{"compound": "rhombohedral C5HfTa2V2", "space_group": "No. 160", "system": "neutral Hf vacancy, 40-atom supercell", "method": "PBEsol", "DOS near E_F (about ±0.4 eV) [states/eV per atom]": 0.338}
{"compound": "hexagonal Hg3Sr", "space_group": "No. 194", "system": "Na substituting for Sr, substitution level 1/6", "method": "r2SCAN-L", "remark": "doubtful: it includes the strain energy of another functional's geometry", "substitution energy E_sub [eV]": 0.83}
{"compound": "NiAs-type ScTe", "space_group": "P63/mmc", "system": "(11-20) surface, 18.2 Å film", "method": "r2SCAN+SOC", "vacuum work function [eV]": 3.38}
{"compound": "cubic Ag3InSe4Ti", "space_group": "No. 215", "method": "PBEsol", "harmonic average of the effective mass of holes over crystal directions [m_0]": 0.565, "Voigt–Reuss–Hill shear modulus [GPa]": 5.08, "VRH Young's modulus [GPa]": 14.60, "elastic modulus C11 [GPa]": 57.76, "elastic modulus C12 [GPa]": 30.16, "elastic modulus C44 [GPa]": 2.20}
{"compound": "tetragonal AlRu4Ta3", "space_group": "No. 123", "method": "MACE-MPA-0 (machine-learned potential)", "atomic volume [Å³ per atom]": 15.3}
{"compound": "cubic Ba2O6ScTi", "space_group": "No. 225", "method": "PBEsol", "DOS near E_F (about ±0.4 eV) [states/eV per atom]": 0.650, "near-E_F spin polarization [%]": -24.78, "Voigt–Reuss–Hill shear modulus [GPa]": 83.24, "VRH Young's modulus [GPa]": 211.0, "elastic modulus C11 [GPa]": 275.6, "elastic modulus C12 [GPa]": 88.93}
{"compound": "(100) tetragonal NbO5V surface", "space_group": "No. 129", "system": "10.2 Å slab", "method": "PBEsol+U", "electron affinity (EA) [eV]": 5.18}
{"compound": "zinc-blende magnesium selenide", "space_group": "No. 216", "system": "Ti substituting for Mg, substitution level 1/27", "observed": "undoped MgSe (zinc blende, F-43m): band gap 4.05 eV (300 K)", "method": "r2SCAN50", "remark": "doubtful", "calculated widest gap in the density of states around E_F [eV]": 5.305}
{"compound": "chalcopyrite copper thiogallate", "system": "Ge substituting for Ga, substitution level 1/8", "method": "SevenNet-l3i5 (machine-learned potential)", "substitution energy E_sub [eV]": 1.36}
{"compound": "InAl2As2Sb", "space_group": "Pm", "system": "Ti substituting for In (next to 3 As and 1 Sb), 1 in 4", "method": "PBEsol", "total spin moment m_s of the cell [μ_B]": 0.968, "max. atomic spin moment m_s [μ_B]": 0.706}
{"compound": "tetragonal CdHgSe4Zn2", "space_group": "No. 111", "system": "neutral Se vacancy, 32-atom supercell", "method": "LDA", "calculated widest gap in the density of states around E_F [eV]": 1.094, "calculated E_LUMO − E_HOMO [eV]": 1.094}
{"compound": "(11-20) trigonal CN3Nb2Ta2 surface", "space_group": "No. 164", "system": "6.1 Å slab", "method": "TASK", "vacuum work function [eV]": 3.13}
{"compound": "tetragonal Ba3Cl2Er2O5", "space_group": "No. 139", "method": "r2SCAN", "max. atomic spin moment m_s [μ_B]": 2.923}
{"compound": "monoclinic HgK2SeTe", "space_group": "No. 11", "method": "LDA", "average electron effective mass [m_0]": 0.16}
{"compound": "Ag6AuZn2", "system": "(110) thin film, roughly 11 angstroms thick, using the ordered phase's crystallographic axes, outermost silver atoms replaced by copper", "method": "HSE06", "DOS near E_F (about ±0.2 eV) [states/eV per atom]": 0.218}
{"compound": "trigonal Ag2Co3Cu3", "space_group": "No. 156", "system": "Pt substituting for Cu (site 2 of 3), with 16.7% platinum", "method": "r2SCAN", "lattice constant a [Å]": 2.652, "c [Å]": 17.27, "avg. dopant–NN distance (12 neighbors) [Å]": 2.659, "volume change per atom [%]": 2.082}
{"compound": "(110) triclinic BH3Na surface", "space_group": "No. 2", "system": "11.2 Å slab", "method": "HSE06", "calculated min. direct gap [eV]": 5.589}
{"compound": "Y2OS2", "space_group": "P21/c", "system": "Br substituting for S (5-fold site), 1 in 16", "method": "vdW-DF2", "remark": "doubtful: the moment doesn't fit the electron count, so bands are partly filled on this k-mesh", "total spin moment m_s of the cell [μ_B]": 0.849, "max. atomic spin moment m_s [μ_B]": 0.086}
{"compound": "trigonal AlGa3N3P", "space_group": "No. 156", "system": "neutral Ga vacancy (site 4 of 6), 48-atom cell, μ_i = μ_i(pure element)", "method": "r2SCAN", "formation energy E_f [eV]": 5.85}
{"compound": "tetragonal Cl2Cs2F2Pb", "space_group": "No. 139", "method": "N12-SX", "calculated min. direct gap [eV]": 4.625, "harmonic average of the effective mass of holes over crystal directions [m_0]": 0.761}
{"compound": "(100) tetragonal double perovskite strontium zinc tungstate surface", "system": "11.1 Å slab", "method": "HSE12s", "E_vac − E_VBM [eV]": 6.79}
{"compound": "orthorhombic Ge2Pt2Y", "space_group": "No. 67", "system": "Pb substituting for Ge (4-fold site), substitution level 1/12", "method": "r2SCAN", "remark": "doubtful: it relaxed to a cell whose proportions differ from the given one's by over 8%", "DOS near E_F (about ±0.4 eV) [states/eV per atom]": 0.468}
{"compound": "monoclinic InSSe", "space_group": "No. 14", "system": "Ga substituting for In, substitution level 1/8", "method": "r2SCAN", "calculated widest gap in the density of states around E_F [eV]": 1.683, "calculated E_LUMO − E_HOMO [eV]": 1.683}
{"compound": "orthorhombic AlGa2N2P", "space_group": "No. 44", "system": "neutral Al on the P site, 30-atom supercell", "method": "HSE06", "calculated widest gap in the density of states around E_F [eV]": 1.266, "calculated E_LUMO − E_HOMO [eV]": 1.266}
{"compound": "hexagonal Ir2Mg3RhSn3", "space_group": "No. 189", "system": "neutral Rh on the Ir site, 27-atom supercell", "method": "r2SCAN+rVV10", "DOS near E_F (about ±0.4 eV) [states/eV per atom]": 0.413}
{"compound": "BaSc2Ni9", "space_group": "R-3m", "system": "Lu substituting for Sc, 25% Lu", "method": "SOGGA", "DOS near E_F (about ±0.4 eV) [states/eV per atom]": 1.083, "near-E_F spin polarization [%]": -8.03, "max. atomic spin moment m_s [μ_B]": 0.110}
{"compound": "orthorhombic AlCuSeTe", "space_group": "No. 24", "system": "Sb substituting for Se, substitution level 1/8", "method": "LDA", "substitution energy E_sub [eV]": 1.75}
{"compound": "(11-20) hexagonal HfPo surface", "space_group": "No. 194", "system": "5.6 Å slab", "method": "WC", "vacuum work function [eV]": 3.69}
{"compound": "tetragonal BaFeLaO4", "space_group": "No. 107", "method": "r2SCAN", "lattice constant a [Å]": 3.910, "c [Å]": 13.50, "ρ_calc [g/cm³]": 6.374, "mean NN distance [Å]": 2.137, "shortest nearest-neighbor distance [Å]": 1.956}
{"compound": "tetragonal BiGeScTe4", "space_group": "No. 119", "method": "HSE06", "calculated band gap E_g [eV]": 0.00}
{"compound": "(100) tetragonal Ru2Si2Yb surface", "space_group": "No. 139", "system": "8.3 Å slab", "method": "HSE06", "vacuum work function [eV]": 4.35}
{"compound": "Zr5In", "space_group": "P-62m", "system": "Hf substituting for Zr (next to 2 In and 10 Zr), 1 in 30", "method": "mBEEF", "remark": "doubtful: it includes the strain energy of another functional's geometry", "substitution energy E_sub [eV]": 0.09}